Computed values

Calculations on Li3Ti4Pt4In3Sn (R3m) with r2SCAN+rVV10 yield a magnetic moment of 0.00 μB per atom.

Calculations on B5CN4 (I-4) with GGA-PBEsol yield a magnetic moment of 0.00 μB per atom.

With r2SCAN+rVV10, we obtain for Na3GaP2 (Ibam) a magnetic moment of 0.00 μB per atom.

Calculations on CsHf2Zr4As3Te6 (C2/m) with GGA-PBEsol yield a magnetic moment of 0.00 μB per atom.

With HSE06+D3, we obtain for BSe (P-3m1) a magnetic moment of 0.00 μB per atom.

Calculations on K2HfO3 (Pmc21) with r2SCAN0 yield a magnetic moment of 0.00 μB per atom.

With GGA-PBEsol, we obtain for Sn3As4 (R-3m) a magnetic moment of 0.00 μB per atom.

Calculations on Sb2TeSe2 (R-3m) with r2SCAN+rVV10 yield a magnetic moment of 0.00 μB per atom.

Calculations on ErScZr2Ru4 (P4mm) with r²SCAN (remark: 4f moments left out) yield a magnetic moment of 0.00 μB per atom.

With r²SCAN, we obtain for Cu2Cd Laves phase (P63/mmc) a magnetic moment of 0.00 μB per atom.

With r²SCAN, we obtain for TiSnO4 (Pnc2) a magnetic moment of 0.00 μB per atom.

Calculations on GeSb2Te (R3m) with r2SCAN+rVV10 yield a magnetic moment of 0.00 μB per atom.

With r²SCAN, we obtain for SrMgZnN2 (P3) a magnetic moment of 0.00 μB per atom.

With r²SCAN, we obtain for indium monoxide (P63/mmc) a magnetic moment of 0.00 μB per atom.

Calculations on KGa4AlSnP6 (P3m1) with HSE yield a magnetic moment of 0.00 μB per atom.

With HSEsol, we obtain for Sc2Au3Sb3 (Imm2) a magnetic moment of 0.00 μB per atom.

With r2SCAN+rVV10, we obtain for TlInS2-II (R-3m) a magnetic moment of 0.00 μB per atom.

Calculations on AgCu2TaTe4 (P-42m) with r2SCAN+rVV10 yield a magnetic moment of 0.00 μB per atom.

Calculations on SrAcGaTiO6 (F-43m) with r²SCAN yield a magnetic moment of 0.00 μB per atom.

Calculations on AgTaO3 (R-3c) with r2SCAN+rVV10 yield a magnetic moment of 0.00 μB per atom.

Calculations on AuScO2 (R-3m) with r²SCAN yield a magnetic moment of 0.00 μB per atom.

With r2SCAN+rVV10, we obtain for Y2RhTa3O6F12 (P-3) a magnetic moment of 0.00 μB per atom.

Calculations on Ge15Si3Se28S8 (C2) with HSEsol yield a magnetic moment of 0.00 μB per atom.

Calculations on Zr6Os2Ir (I4/mmm) with r²SCAN yield a magnetic moment of 0.00 μB per atom.

Calculations on oxygen difluoride (Aea2) with r2SCANh yield a magnetic moment of 0.00 μB per atom.

With r²SCAN, we obtain for WMn2P12 (C2/c) a magnetic moment of 0.00 μB per atom.

With r²SCAN, we obtain for perovskite SrRhO3 (Pnma) a magnetic moment of 0.20 μB per atom.

With HSE06+D3, we obtain for SmInS3 (P21/m) (remark: 4f moments left out) a magnetic moment of 0.00 μB per atom.

With r²SCAN, we obtain for indium nitride (Pnma) a magnetic moment of 0.00 μB per atom.

Calculations on BiTiWO6 (F-43m) with r²SCAN yield a magnetic moment of 0.00 μB per atom.

With HSE, we obtain for NdDyBiO4Cl (P4mm) (remark: 4f moments left out) a magnetic moment of 0.00 μB per atom.

Calculations on ferric titanate (P-1) with r2SCAN+U yield a magnetic moment of 0.00 μB per atom.